Simulation summary

Y4N2BrCl5 (No. 8); HSE06 hybrid DFT; directionally averaged hole effective mass (harmonic mean): 2.442 m_e; excess enthalpy over a mechanical mixture of C2/m Y2NCl3 and C2/m Y2NBr3: -1.169 meV/atom
ZnV2O6 (Amm2); DFT (PBEsol); min. optical phonon freq. at Γ (imag. as negative): 47.44 cm-1; one-third of the trace of the high-frequency dielectric tensor: 4.115; isotropically averaged refractive index n(λ → ∞): 2.029